At the r²SCAN+rVV10 level, one W adatom on strained Al(111) (εxx = εyy = +3%) (remark: not checked against measurements; functionals disagree on its spin) shows an Ea for hopping along the fast-diffusion direction of 0.576 eV and an activation barrier for atomic exchange between the adatom and the surface layer of 0.222 eV. According to RPBE, an isolated Mg adatom on Ru(101̄0) (remark: the same calculation in r2SCAN+rVV10 missed its lab check on barriers; the program warned about an electronic state; the slab's magnetism may be an artefact) has an Ea for hopping along the fast-diffusion direction of 0.119 eV and an activation energy for surface diffusion by hopping, second-lowest-barrier direction of 0.687 eV.